DFT results

compound; system; theory; remark; ⁸⁹Y isotropic hyperfine coupling constant [MHz]; Y-89 axial HFCC b (A∥ = a_iso + 2b) [MHz]
bixbyite yttrium(III) oxide; Ti dopant on an Y site, charge 0, spin 1/2, on the Y site with 6 O at a mean 2.28 Å, about S6 symmetry, nucleus: Y with 6 O at 2.25 to 2.32 Å, 3.46 Å from the atom with the most spin, mean of 6 alike; r2SCAN on HSE06 geometries; "hardly checked against measurements for such a metal; the isotropic part lacks core polarization"; -1.47; -0.08